beta-Ga2O3 (space group C2/m), Be on Ga's site next to Be on Ga's site, charge -1, spin 1/2, on the Ga site with 4 O at a mean 1.84 Å and the Ga site with 4 O at a mean 1.84 Å, about Cs symmetry / HSE06 hybrid DFT / net spin magnetization summed over all Be sites: -0.02 electrons / net spin magnetization summed over all Ga sites: -0.01 electrons / net spin magnetization summed over all O sites: 1.03 electrons
wurtzite GaN, beryllium–vacancy complex (Be(Ga)–V(Ga)), spin-1 center in the -2 charge state, symmetry close to C1 / r²SCAN on HSE06 geometries / net spin magnetization summed over all Be sites: -0.01 electrons / net spin magnetization summed over all Ga sites: -0.03 electrons / net spin magnetization summed over all N sites: 2.03 electrons